[HSE06] Ti(0001)/4H-SiC(0001) contact with Y substituted for Ti at the interface, 3.05×10¹⁴ cm⁻² (remark: the contact is strongly strained; an idealized interface; the same calculation in r2SCAN failed its lab check on Si and Ge): energy change on moving the impurity from bulk titanium to the interface = 0.14 eV
[r2SCAN+rVV10 with HSE06 band edges] CoAl (110) on top of polar orthorhombic hafnia-structured ZrO2 (110): n-SBH = 1.97 eV
[r2SCAN+rVV10] MgCu2 (100) deposited on Zr3AlN (010): work of separation per unit area = 3.32 J m⁻², d_min (film–substrate) = 2.48 angstrom, work function of MgCu2 minus that of Zr3AlN = 0.34 eV
[r2SCAN+rVV10 with HSE06 band edges] GaP (100)/cubic PbTiO3 (100) heterojunction: VBO (GaP − PbTiO3) = 1.48 eV, CBO (GaP − PbTiO3) = 0.98 eV
[r2SCAN+rVV10 with HSE06 band edges] monolayer BiOI on Pt3Sn(111) (remark: this method failed a lab check: a barrier's change between two contacts, against spectra): p-SBH = 2.012 eV
[r2SCAN] Te in place of Ge at the interface of NiGe(101) on Ge(111), 1.79×10¹⁴ per cm² (remark: an idealized interface; this method failed its lab check): Schottky barrier height for electrons, φ_Bn = 0.18 eV, SBH for holes = 0.18 eV
[r2SCAN with hybrid band edges] 4H-SiC channel with an a-Be2Y2O5 dielectric (remark: a learned potential made the glass; this method failed a lab check: barrier for electrons): CBO (Be2Y2O5 − 4H-SiC) = 0.983 eV
[r2SCAN] interface between Ru and a-HfO2 (remark: a learned potential made the glass): vacuum WF of the gate electrode with the dielectric removed = 4.501 eV, unrelaxed W_ad = 2.029 J m⁻²
[r2SCAN with HSE06's opening] a-SiO2/largely crystalline HfO2 with a mixed BaO_x–RbO_x layer (50% Ba, 50% Rb) (remark: a learned potential made the glass): computed electronic band gap of the slab model = 4.207 eV
[r2SCAN+rVV10] P63/mcm Zr5Si3(0001) on P63mc ZnS(0001)A [4H polytype] (remark: this method failed a lab check: work of separation): work of separation per unit area = 2.51 J m⁻²
[r2SCAN+rVV10] P63mc InN(10-10) on Pna21 ZnGeN2(010): work of separation per unit area = 2.06 J m⁻², d_min (film–substrate) = 1.92 angstrom, interface dipole Δ = -0.68 eV
[r2SCAN+rVV10] Ag (110) deposited on Lu2O3 (110): d_min (film–substrate) = 2.34 angstrom, interface dipole Δ = 1.35 eV
[r2SCAN+rVV10] Au (110)/monolayer WSe2: work per unit area to rigidly separate the interface = 0.740 J m⁻², equilibrium interlayer distance d_eq = 2.612 angstrom, work function Φ of the contact = 4.993 eV, vacuum-level shift ΔE_vac upon sheet adsorption = -0.833 eV
[r2SCAN+rVV10 with HSE06 band edges] P-4m2 InGaSb2(100) [zincblende (110)] on P42/mnm SnO2(110): VBO (InGaSb2 − SnO2) = 3.07 eV, CBO (InGaSb2 − SnO2) = 0.33 eV
[r2SCAN+rVV10] monolayer GeS on Ga(010) (remark: the sheet didn't stay whole): work per unit area to rigidly separate the interface = 1.017 J m⁻², equilibrium interlayer distance d_eq = 2.418 angstrom, work function Φ of the contact = 4.836 eV, vacuum-level shift ΔE_vac upon sheet adsorption = -0.530 eV
[r2SCAN] TiW on amorphous HfO2 (remark: a learned potential made the glass): vacuum WF of the gate electrode with the dielectric removed = 3.527 eV, unrelaxed W_ad = 3.862 J m⁻²